RhCoCu2Al6 (space group P3m1, no. 156); GGA-PBEsol; average DOS within approximately ±0.4 eV of the Fermi level 0.350 states/eV per atom